DFT results

- SiC (carborundum) (F-43m), C_Si at the (111) intrinsic stacking fault, net charge 0 e: r2SCAN (VASP) (remark: not checked against measurements) ΔE_seg (site adjacent to the fault plane, nearest position, negative = segregation favored) 0.021 eV, segregation energy at the lowest-energy site near the fault (negative = bound) -0.014 eV, change in the fault energy per 1% of sites (of the Si sites, estimated for a dilute random solution) -0.5 mJ/m²